Compound	Case	Method	Remark	Result
InGaZnO₄ (amorphous, low density, 5.24 g/cm³)	In atom (bonded to 5 O; to 6 O without the defect; 3.37 Å from the defect) at an O vacancy holding one H (charge -1; as H on metal; the missing O was bonded to 2 In and 1 Ga; nearest metals In at 1.6 Å, In at 2.0 Å, In at 2.9 Å, In at 3.5 Å and Ga at 3.5 Å)	r2SCAN	such values missed their lab check, which had only other elements; a learned potential made the glass; metals trap two of the electrons, and in HSE06 such forms are almost never as stable as charge +1	¹¹⁵In nuclear quadrupole coupling constant (C_Q) 282 MHz; asymmetry η_Q of the quadrupole coupling tensor 0.69
amorphous In-Ga oxide (In:Ga = 3:1)	In atom (bonded to 5 O at 2.06 to 2.21 Å), defect-free, quenched sample 1	r2SCAN	such values missed their lab check, which had only other elements; a learned potential made the glass	¹¹⁵In nuclear quadrupole coupling constant (C_Q) -224 MHz; asymmetry η_Q of the quadrupole coupling tensor 0.89
In₂O₃ in the amorphous state	In atom (bonded to 5 O; 3.25 Å from the defect) at interstitial H (charge +1; as a hydroxyl; nearest metals In at 2.6 Å, In at 2.6 Å, In at 2.7 Å, In at 3.1 Å and In at 3.3 Å)	r2SCAN	such values missed their lab check, which had only other elements; a learned potential made the glass	¹¹⁵In nuclear quadrupole coupling constant (C_Q) -115 MHz; asymmetry η_Q of the quadrupole coupling tensor 0.88
amorphous In-Ga-Zn-O (In:Ga:Zn = 1:3:6)	In atom (bonded to 6 O; to 5 O without the defect; 3.90 Å from the defect) at an O vacancy holding one H (charge +1; as H on metal; the missing O was bonded to 1 Ga and 3 Zn; nearest metals Zn at 1.7 Å, Zn at 1.9 Å, Zn at 2.2 Å, Ga at 2.9 Å and Zn at 2.9 Å)	r2SCAN	such values missed their lab check, which had only other elements; a learned potential made the glass	¹¹⁵In nuclear quadrupole coupling constant (C_Q) 206 MHz; asymmetry η_Q of the quadrupole coupling tensor 0.17
amorphous InGaO_x (In/Ga = 1/1)	In atom (bonded to 6 O; 3.68 Å from the defect) at an O vacancy (charge 0; the missing O was bonded to 2 In and 1 Ga; nearest metals Ga at 1.7 Å, In at 1.9 Å, In at 2.0 Å, Ga at 3.7 Å and In at 3.7 Å)	HSE06 on r²SCAN geometries	such values missed their lab check, which had only other elements; a learned potential made the glass; the structure isn't a minimum in HSE06; the sign means little, as η is near 1	¹¹⁵In nuclear quadrupole coupling constant (C_Q) 161 MHz
amorphous In-Ga-Zn-O (In:Ga:Zn = 2:3:1)	In atom (bonded to 6 O at 2.08 to 2.28 Å), defect-free, melt-quenched sample 2	r2SCAN	such values missed their lab check, which had only other elements; a learned potential made the glass	¹¹⁵In nuclear quadrupole coupling constant (C_Q) 190 MHz; asymmetry η_Q of the quadrupole coupling tensor 0.32
amorphous In-Ga-Zn-O (In:Ga:Zn = 2:1:1)	In atom (bonded to 5 O at 2.09 to 2.16 Å), defect-free, melt-quenched sample 7	HSE06 on r²SCAN geometries	such values missed their lab check, which had only other elements; a learned potential made the glass	¹¹⁵In nuclear quadrupole coupling constant (C_Q) 185 MHz
amorphous In-Ga-Zn-O (In:Ga:Zn = 1:1:2)	In atom (bonded to 6 O; 2.99 Å from the defect) at interstitial H (charge -1; as a hydroxyl; nearest metals Zn at 2.3 Å, Zn at 2.3 Å, Ga at 2.5 Å, Ga at 2.8 Å and In at 3.0 Å)	LAK on r²SCAN geometries	such values missed their lab check, which had only other elements; a learned potential made the glass; metals trap two of the electrons, and in HSE06 such forms are almost never as stable as charge +1	¹¹⁵In nuclear quadrupole coupling constant (C_Q) -194 MHz
amorphous In-Ga-Zn-O (In:Ga:Zn = 10:1:1)	In atom (bonded to 6 O; 3.35 Å from the defect) at an O vacancy (charge +2; the missing O was bonded to 2 In and 1 Zn; nearest metals In at 2.1 Å, Zn at 2.2 Å, In at 2.6 Å, In at 3.3 Å and In at 3.4 Å)	HSE06 on r²SCAN geometries	such values missed their lab check, which had only other elements; a learned potential made the glass	¹¹⁵In nuclear quadrupole coupling constant (C_Q) 155 MHz
amorphous In-Ga-Zn-O (In:Ga:Zn = 2:2:1)	In atom (bonded to 5 O at 2.05 to 2.37 Å), defect-free, melt-quenched sample 4	HSE06 on r²SCAN geometries	such values missed their lab check, which had only other elements; a learned potential made the glass; the sign means little, as η is near 1	¹¹⁵In nuclear quadrupole coupling constant (C_Q) -214 MHz
amorphous In-Ga-Zn-O (In:Ga:Zn = 1:2:1)	In atom (bonded to 6 O; 3.85 Å from the defect) at an O vacancy (charge 0; the missing O was bonded to 1 In, 2 Ga and 1 Zn; nearest metals In at 1.4 Å, Ga at 1.8 Å, Zn at 2.5 Å, Ga at 2.5 Å and Ga at 3.5 Å)	r2SCAN	such values missed their lab check, which had only other elements; a learned potential made the glass	¹¹⁵In nuclear quadrupole coupling constant (C_Q) 79 MHz; asymmetry η_Q of the quadrupole coupling tensor 0.43
amorphous In-Zn oxide (In:Zn = 1:1)	In atom (bonded to 6 O; 2.81 Å from the defect) at interstitial H (charge +1; as a hydroxyl; nearest metals Zn at 2.4 Å, Zn at 2.6 Å, In at 2.6 Å, In at 2.8 Å and In at 3.0 Å)	HSE06 on r²SCAN geometries	such values missed their lab check, which had only other elements; a learned potential made the glass	¹¹⁵In nuclear quadrupole coupling constant (C_Q) -161 MHz